With DFT-HSE06, we obtain for a Zn interstitial (Zn(i)) in zinc-blende GeSi (F-43m, no. 216) (ordered model, charge q = 0) (remark: from a small supercell, whose images affect the defect strongly) a d(Zn–Si) for the 4 closest Si atoms of 2.48 angstrom, a k_stretch(Zn–Si) for the 4 nearest Si atoms of 3.9 eV/Å², a d(Zn–Ge) for the 6 closest Ge atoms of 2.82 angstrom and a k_stretch(Zn–Ge) for the 6 nearest Ge atoms of 1.7 eV/Å².